Simulation summary

At the DFT (LDA) level, monoclinic (P21/c) Hf0.5Zr0.5O2 with Sr on 9.38% of the cation sites and compensating vacancies on 4.69% of the O sites (stress-free, one quasi-random Zr15Hf14Sr3O61 cell) (remark: not checked against measurements) shows a mean optical permittivity of 4.96.
At the r2SCAN+rVV10 level, Ru replacing B (Ru_B) in h-boron nitride (remark: this charge state isn't settled) shows a Bader charge of the Ru atom (defect charge -3) of 0.49 e.
According to optB88-vdW//rev-vdW-DF2, the dissociation step C2H2(a) → 2 CH(a) on IrSi(011) with an outermost Si layer (cell edges b < a < c) (remark: not checked against measurements) has a reaction energy (each species adsorbed separately) of 1.47 eV.
According to DFT-r2SCAN, an O atom (bonded to 3 In and 1 Zn; to 3 In without the defect; 3.54 Å from the defect) at interstitial H (charge -1; as a hydroxyl; nearest metals Ga at 2.4 Å, In at 2.6 Å, In at 2.7 Å, Ga at 2.7 Å and Ga at 2.9 Å) in amorphous InGaZnO4 of low density (5.53 g/cm³) (remark: such values missed their lab check; a learned potential made the glass; metals trap two of the electrons, and in HSE06 such forms are almost never as stable as charge +1) has a quadrupole coupling C_Q of ¹⁷O of 3.29 MHz and a field-gradient asymmetry η of 0.46.
At the rev-vdW-DF2 level, a stack of two antiparallel SnSe2 monolayers slipping from the AbC AcB to the AbC BaC stacking sequence (ε_xx = ε_yy = +2%, atomic planes listed from the bottom, A/B/C for anions and a/b/c for cations) (remark: the same calculation in r2SCAN+rVV10 missed its lab check; sensitive to the choice of valence shells) shows a width of a shear domain wall (Frenkel-Kontorova model) of 2.63 nm.
According to a mean-field microkinetic model on optB88-vdW//rev-vdW-DF2 (worse than guessing on published processes), thermal ALD of Ni2Si on Ni-terminated δ-Ni2Si(100) (axes b < a < c) from Ni(Me-amd)2, then SiH3CH3 (doses: 10 Pa for 2 s then 100 Pa for 10 s, with 5 s purges, Me-amd: N,N'-dimethylacetamidinate) (remark: this model missed its lab check; growth from the precursor alone may be false; the precursor already loosens a ligand as it lands; the model has no sink for the precursor's carbon, so any that stays limits growth; saturation is unsure, as dense layers rebuild the surface; unlimited, CVD-like growth from an endless supply of gas, off the film's composition, with solid C favoured) has a net Ni growth per cycle (200 °C) of 76000 atoms/nm², a net Si growth per cycle (200 °C) of 150000 atoms/nm², a net Ni growth per cycle (300 °C) of 140000 atoms/nm², a net Si growth per cycle (300 °C) of 290000 atoms/nm², a net Ni growth per cycle (400 °C) of 130000 atoms/nm² and a net Si growth per cycle (400 °C) of 270000 atoms/nm².
At the r2SCAN+rVV10 level, a free-standing (001) slab of polar orthorhombic (Pca21) ZrO2 with 6 cation layers (polar c axis, OH⁻ groups added to the positive face and H⁺ ions to the negative face, 1 of each per 27 Å² surface cell) (remark: not checked against measurements; sensitive to the arrangement of H; the k-mesh can miss a band edge) shows an ionisation energy (polarization's positive face) of 6.42 eV, an ionisation energy (polarization's negative face) of 6.45 eV, an electron affinity (polarization's positive face) of 2.79 eV, an electron affinity (polarization's negative face) of 2.81 eV and a calculated band gap (counting any surface states) of 3.63 eV.
At the DD-r2SCAN level, a vacancy–N defect pair (Vac_O–N_O) in monoclinic hafnium(IV) oxide (charge-state-specific ground-state geometry) (remark: the supercell may bias an open shell's anisotropy; not checked against measurements) shows a slope of the formation energy with tensile biaxial strain in the (001) plane (charge 0) of 10 meV/% and a slope of the formation energy with tensile strain under uniaxial stress along [100] (charge 0) of -12 meV/%.
At the r2SCAN-D4/SMD//B3LYP-D4 level, the aqueous cleavage of the B-N bond of B(OH)2-NHBH2 (a cluster model of boron nitride) by OH⁻ (3 further explicit waters, etchant at 1 mol/L, associative path) (remark: this method missed its lab check) shows a Gibbs energy of the reactant complex relative to the separated reactants (25 °C) of 0.6 kJ/mol, a Gibbs energy of the first transition state relative to the separated reactants (B-O forms and H transfer, 25 °C) of 40.0 kJ/mol, a Gibbs energy of the intermediate relative to the separated reactants (adduct, 25 °C) of -4.7 kJ/mol, a Gibbs energy of the second transition state relative to the separated reactants (B-N breaks and H transfer, 25 °C) of 65.5 kJ/mol and a Gibbs energy of the product complex relative to the separated reactants (25 °C) of -38.7 kJ/mol.
At the PBE0-D3(BJ)/SMD//B3LYP-D4 level, the aqueous cleavage of the Si-O bond of Si(OH)3-OAs(OH)2 (a cluster model of arsenic-doped oxide) by water (helped by H3PO4) (3 additional explicit H₂O, etchant at 1 mol L⁻¹, alternative pathway (associative) rather than the lowest found) (remark: this method missed its lab check) shows a Gibbs energy barrier at 25 °C (largest rise from the reactants or any minimum reached first) of 76.4 kJ/mol.
At the PBEsol on rescaled r2SCAN geometries level, the bound P–vacancy pair, with the vacancy on the Ti site, in TiSi2 (titanium disilicide) (Fddd) (P adjacent to 7 Si and 4 Ti, one Si_Ti antisite formed by Si vacating its own site, E_f(vacancy) included, reference states: P2 gas for P, the pure element for removed Ti) (remark: not checked against measurements) shows a solution energy (without zero-point energy) of 2.67 eV and a solution energy (with zero-point energy from r2SCAN) of 2.69 eV.
According to DFT-r2SCAN, a Zn atom (bonded to 3 O; to 4 O without the defect; 1.74 Å from the defect) at an O vacancy (charge 0; the missing O was bonded to 1 Ga and 3 Zn; nearest metals Ga at 1.4 Å, Zn at 1.7 Å, Zn at 2.0 Å, Zn at 2.2 Å and In at 2.9 Å) in amorphous In-Ga-Zn-O (In:Ga:Zn = 1:1:2) (remark: such values missed their lab check; a learned potential made the glass) has a quadrupole coupling C_Q of ⁶⁷Zn of 7.0 MHz and a field-gradient asymmetry η of 0.40.
At the optB88-vdW//r2SCAN+rVV10 level, bis(hexafluoroacetylacetonato)copper adsorbed on bare (111) face of copper (1.48 nm² surface unit cell) (remark: not checked against measurements; a lower, reacted state exists; the adsorbed molecule has a nearly broken bond) shows a molecular adsorption energy (negative if bound) of -1.80 eV.
At the HSE06 ΔSCF on r2SCAN geometries level, the metal atom (of those within 4 Å) whose 1s level changes most at an O vacancy (charge +2) in amorphous In-Ga-Zn-O (In:Ga:Zn = 4:2:3) (remark: not checked against measurements; a learned potential made the glass; some sites include a lasting rearrangement of the glass) shows a scatter (1σ) of the core-level In 3d binding-energy shift (over 8 sites where that is In) of 0.14 eV.
According to r2SCAN+rVV10, the reaction O-H* + Mo(cht)(CO)3 → O-Mo(CO)3(cht·H)* (Mo(cht)(CO)3 = tricarbonyl(cycloheptatriene)molybdenum) on β-Si3N4(0001) with 6.0 OH and 6.0 NH per nm² (1.50 nm² cell) (remark: the slab has a lower form) has a Bader charge of the reacting O atom at the transition state of -1.46 e, a Bader charge of the reacting H atom at the transition state of 0.43 e, a Bader charge of the reacting Mo atom at the transition state of 1.48 e and a Bader charge of the reacting C atom at the transition state of -0.15 e.
At the DFT-r2SCAN level, an O atom (bonded to 3 In and 1 Zn; 3.14 Å from the defect) at interstitial H (charge +1; as a hydroxyl; nearest metals In at 2.4 Å, In at 2.7 Å, In at 2.8 Å, In at 2.9 Å and In at 3.3 Å) in amorphous In-Zn oxide (In:Zn = 2:1) (remark: not checked against measurements; a learned potential made the glass; without the cell's charged background, about 0.2 eV higher per unit of positive charge; with the core hole its sign may differ) shows an initial-state O 1s binding-energy shift (relative to its element's mean in the defect-free film) of 0.13 eV and an initial-state O 1s binding-energy shift (relative to the same atom without the defect) of 0.04 eV.